[PBEsol on HSE06 geometries] monoclinic HfO2 (space group P21/c), Nb on Hf's site next to Sr on Hf's site, charge 0, spin 1/2, about C1 symmetry, nucleus: Hf with 7 O at 2.03 to 2.22 Å, 3.08 Å from the atom with the most spin (remark: this charge is never the stable one; the isotropic part lacks core polarization): Hf-177 isotropic HFCC = -6.88 MHz, ¹⁷⁷Hf anisotropic hyperfine parameter b (A∥ = a + 2b) = -0.28 MHz